Simulation summary

r²SCAN ΔSCF on HSE06 geometries run on SiO2/Si(001) (model 3), Si atom (bonded to 2 O at 1.63 to 1.64 Å and 2 Si at 2.28 to 2.33 Å; 1.8 Å from the defect's centre; 0.8 Å into the Si from the interface) at a regular Si-Si bond with added H (charge +1; 1.1 Å into the Si from the interface) in a stack (remark: atoms' shifts narrowly missed their lab check; one small model of the interface; the named bond stays whole, and another breaks; the frozen core made Si's shifts 12% too large in test molecules) finished: core-level Si 2p binding-energy shift (relative to the mean line inside the Si without the defect) = 2.18 eV
r²SCAN with semicore states run on amorphous multicomponent oxide with In, Ga and Zn cations in a mole ratio of 1:3:6, Zn atom (bonded to 4 O at 1.92 to 2.12 Å), melt-quench model no. 3, without defects (remark: such values missed their lab check; a learned potential made the glass) finished: quadrupole coupling C_Q of ⁶⁷Zn = 28.1 MHz
r²SCAN+rVV10 run on Ga in place of Zn at the 180° domain wall on (21-30) in wurtzite ZnO, an IDB* with a kink every 2½ cells, whose step moves those kinks, charge +1, one defect per 89 Å² of wall (remark: not checked against measurements; uncorrected for its images' field, which can attract the wall) finished: binding energy to the wall (positive if they attract) = 0.083 eV, size of its energy difference between the two domains = 0.000 eV
LAK on r²SCAN geometries run on amorphous In-Ga-Zn oxide (In:Ga:Zn = 1:4:1), O atom (of a hydroxyl; neighbours Ga at 1.92 Å (which has 5 O), Ga at 2.02 Å (4 O); H at 0.969 Å; 0.97 Å from the defect) at interstitial H (charge -1; as a hydroxyl; nearest metals Ga at 2.4 Å, Ga at 2.5 Å, Ga at 2.9 Å, In at 3.1 Å and Ga at 3.3 Å) (remark: such values missed their lab check; a learned potential made the glass; metals trap two of the electrons, and in HSE06 such forms are almost never as stable as charge +1) finished: quadrupole coupling C_Q of ¹⁷O = -7.13 MHz, field-gradient asymmetry η = 0.71
r²SCAN run on Y-doped monoclinic ZrO2 (P21/c) with 6.25% of cation sites doped, charge-compensating O vacancies on 1.56% of O sites and uncompensated O vacancies on a further 3.12%, stress-free, Zr30Y2O61 SQS supercell, one configuration (remark: not checked against measurements) finished: shortest edge of the pseudocubic cell = 5.187 Å, middle edge of the pseudocubic cell = 5.217 Å, longest edge of the pseudocubic cell = 5.348 Å
PBEsol at r²SCAN's lattice run on alpha-quartz SiO2 in P3221, B on Si's site next to Mg on Si's site, charge -1, C1 symmetry finished: mean distance from B to 3 O neighbours (for the defect's B) = 1.366 Å
optB88-vdW//rev-vdW-DF2 run on reaction Ti(CH3NCH2)(N(CH3)2)Cl2* → Ti(N(CH3)2)Cl2* + CH3NCH2* on Si/Ti-terminated C54-TiSi2(131) (axes a < b < c) (remark: the same calculation in rev-vdW-DF2 missed its lab check) finished: activation barrier from the adsorbed reactant = 0.25 eV
r²SCAN run on lateral H diffusion within the coincidence-lattice interface of Rh(111) on N-terminated TiN(111), 16:13 lattice match, 13.9° rotation, strains of -0.4% and -0.4% in TiN (remark: this method missed its lab check; an idealized interface) finished: segregation energy from its most stable site in bulk Rh (negative if bound) = -0.03 eV
r²SCAN run on wurtzite gallium(III) nitride in P6_3mc, K interstitial defect (K_i) finished: Bader charge of the K atom (defect charge +1) = 0.64 e
GGA-PBEsol run on a single Ru adatom at a B step (with a triangular microfacet), with Bi in every third site of its edge, of Ru(0001) (remark: the same calculation in r2SCAN+rVV10 missed its lab check on metal adatoms; functionals disagree on its spin; the added element's arrangement is assumed; one such structure, met by chance) finished: adsorption energy from the free atom, once it has entered or rearranged the surface = -7.685 eV
r²SCAN run on diamond (carbon), N substitutional (NC), C3v-symmetric defect, net charge 0 finished: mean distance from N to 3 C neighbours (for the defect's N) = 1.473 Å, net spin moment = 1 μB
r²SCAN with a full core hole run on a-In-Ga-O (cation ratio In:Ga = 1:1), O atom (neighbours Ga at 1.82 Å (which has 5 O), In at 2.04 Å (6 O), In at 2.13 Å (6 O)), lower-energy rearrangement of defect-free quenched sample 2, with a broadening of 1 eV, photon energies calibrated to the peak measured for ZnO (remark: such values missed their lab check; a learned potential made the glass) finished: onset of the O K-edge absorption (where the cross-section reaches 0.25 Mb) = 532.14 eV, centroid of the O K-edge absorption (over 528 to 548 eV) = 538.52 eV, peak energy of the O K-edge absorption (1st of 3 peaks) = 534.6 eV, peak energy of the O K-edge absorption (2nd of 3 peaks) = 538.3 eV, peak energy of the O K-edge absorption (3rd of 3 peaks) = 544.1 eV
r²SCAN+rVV10 run on a free-standing (0001) film of 10 cation layers cut from wurtzite (P63mc) AlN, 2×2 cell, with 3 × (OH⁻ added on the positive face and H⁺ added on the negative face) per 33 Å² cell (remark: not checked against measurements) finished: mean bond length of N bound to 3 cations (at the polarization's negative face) = 1.81 Å, mean Bader charge of N bound to 3 cations (at the polarization's negative face) = -2.36 e, mean bond length of NH bound to 3 cations (at the polarization's negative face) = 1.90 Å, mean Bader charge of NH bound to 3 cations (at the polarization's negative face) = -1.63 e
r²SCAN+rVV10//rev-vdW-DF2 run on loss of one Cl atom from adsorbed Hf(NH2)Cl4 to the Hf/N-terminated HfN(100) surface, leaving Hf(NH2)Cl3* and Cl* (remark: this method puts whole depositions too far uphill; the program warned about an electronic state) finished: reaction energy (each species adsorbed separately) = -0.46 eV
optB88-vdW//rev-vdW-DF2 run on reaction IrO(EtCp)* → IrO* + (EtCp)* on Ir(211) (remark: the same calculation in rev-vdW-DF2 missed its lab check; no saddle, as the path falls straight to the products) finished: energy of the proposed path's top above the adsorbed reactant = 0.16 eV
r²SCAN+rVV10 run on Si2N2O (amorphous), reaction Si-O + H2O → Si-OH + H-O of one molecule with one Si-O bond, attack at the Si of one SiO3N1 unit, 1.63 Å bond picked for low saddle-point energy, leaving O shared by 2 Si with a bridging angle of 120° (remark: this method missed its lab check on reaction energies; a learned potential made the glass; the attacked bond doesn't fully break) finished: reaction energy (from the free gas and the empty glass, negative if favourable) = -0.76 eV
ωB97X-D3(BJ) run on gaseous WO2(CH3)Cl finished: dipole moment = 2.96 D
ωB97M-V//ωB97X-D3(BJ) run on dipolar dissociation (DD) channel e⁻ + ScCl2I → Cl⁻ + [ScClI]⁺ + e⁻ (gas phase) (remark: not checked against measurements) finished: thermochemical threshold energy at 0 K = 8.59 eV
B2GP-PLYP-D3(BJ)//ωB97X-D3(BJ) run on the gas-phase ion-pair formation e⁻ + MoF5(SH) → MoF4(SH)⁺ + F⁻ + e⁻ (remark: not checked against measurements) finished: thermochemical threshold energy at 0 K = 9.31 eV
HSE06 run on carbon on the oxygen site with added fluorine near the interface of a-Al2O3 on a-InGaZnO4, depth in a-InGaZnO4 = 6.3 Å, relative to interface 2 (remark: one site in one model; includes a wider rearrangement of the stack; this method missed its lab check) finished: transition level above valence band of amorphous InGaZnO4 (+4/+3) = 1.44 eV
r²SCAN run on aluminium in Fm-3m, substitutional-interstitial W-N pair (W on the Al site), supercell of 108 sites, d_pair = 2.08 Å, no host neighbors in common, CN(N–Al) = 3 finished: shortest N-Al distance = 1.82 Å
RPBE//rev-vdW-DF2 run on cyclo[CCHCHCHCH] adsorbed on Al-terminated θ-CuAl2(001) (remark: the same calculation in rev-vdW-DF2 missed its lab check) finished: formation energy (against CH4(g) and H2(g)) = 6.37 eV
harmonic transition-state theory on RPBE//rev-vdW-DF2 run on the reaction Mo(CH3NCH2)(N(CH3)2)* → Mo(N(CH3)2)* + CH3NCH2* on Si-terminated tetragonal MoSi2(112) finished: log10 of the forward rate constant in s⁻¹ (200 °C) = 3.1, log10 of the forward rate constant in s⁻¹ (300 °C) = 5.0, log10 of the forward rate constant in s⁻¹ (400 °C) = 6.4, log10 of the backward rate constant in s⁻¹ (300 °C, per site at unit coverages) = 7.7
r²SCAN+rVV10 run on amorphous Si3N4 surface terminated with 4.3 NH2 and 4.3 NH groups per nm², band of the rock of NH2 bonded to Si (the lower in wavenumber of 2 such; 4 modes per cell), 1.2 nm² supercell (remark: such values missed their lab check in r2SCAN+rVV10; one small patch, and a learned potential made the glass) finished: harmonic wavenumber (intensity-weighted mean) = 874 cm-1, harmonic wavenumber with D in place of H = 698 cm-1
detailed balance with unit sticking on r²SCAN+rVV10//rev-vdW-DF2 run on (CH3)2NNH2 adsorbed on W(110) (remark: the same calculation in rev-vdW-DF2 missed its lab check on binding energies) finished: log10 of the desorption rate constant in s⁻¹ (200 °C) = -3.8, log10 of the desorption rate constant in s⁻¹ (300 °C) = -0.1, log10 of the desorption rate constant in s⁻¹ (400 °C) = 2.5
PBE0-D3(BJ)/SMD//B3LYP-D4 run on the aqueous cleavage of the Si-O bond of Si(CH3)(OH)2-OH (a cluster model of a low-k organosilicate) by HF with H3O⁺, 3 further explicit waters, etchant at 1 mol/L, its parts already together, associative path (remark: this method missed its lab check; in ωB97M-V/SMD it lies below a neighboring minimum, so is no barrier from that side) finished: Gibbs energy of the second transition state relative to the separated reactants (Si-O breaks, 25 °C) = 26.5 kJ/mol
LAK on r²SCAN geometries run on a-In2O3, O atom (bonded to 4 In; 2.63 Å from the defect) at interstitial H (charge -1; as a hydroxyl; nearest metals In at 2.6 Å, In at 2.7 Å, In at 2.8 Å, In at 2.9 Å and In at 3.0 Å) (remark: such values missed their lab check; a learned potential made the glass; metals trap two of the electrons, and in HSE06 such forms are almost never as stable as charge +1; includes a lasting rearrangement of the glass) finished: quadrupole coupling C_Q of ¹⁷O = -2.34 MHz
HSE06 run on Cr on Pt's site in free-standing monolayer 1T-PtSe2 (remark: a hybrid suits the metal reservoir poorly; not checked against measurements) finished: formation energy when neutral (from bcc Cr and fcc Pt) = 0.14 eV
HSE06 on r²SCAN geometries run on amorphous multicomponent oxide with In, Ga and Zn cations in a mole ratio of 2:1:1, Zn atom (bonded to 4 O at 1.92 to 2.12 Å), melt-quench model no. 5, without defects (remark: such values missed their lab check; a learned potential made the glass) finished: quadrupole coupling C_Q of ⁶⁷Zn = -18.2 MHz
PBE0-D3(BJ) on r²SCAN+rVV10 geometries run on hydrogenated amorphous silicon carbonitride (SiCN:H) with 39% H (modelled as Si36N22C28H54), one NH3 molecule, at one cell's lowest site, centred 2.35 Å from the nearest atom of the undisturbed glass, closest contact N to H 2.24 Å (remark: not checked against measurements; the glass is a bond-switching model) finished: solution energy (from the free gas, negative if bound) = -0.45 eV
optB86b-vdW on r²SCAN geometries run on nickel monosilicide in Pnma, indium impurity atoms dissolved, rich limits from the elemental reference phases or the onset of spontaneous vacancy formation, neglecting secondary compound phases (remark: the same calculation in r2SCAN missed its lab check; this route is in doubt) finished: equilibrium activation energy of diffusion by Si vacancies, from its most stable site (Ni-rich) = 2.08 eV, equilibrium activation energy of diffusion by Si vacancies, from its most stable site (Si-rich) = 3.06 eV
ωB97X-D3(BJ) run on gaseous PtHCl3(CO) finished: dipole moment = 4.11 D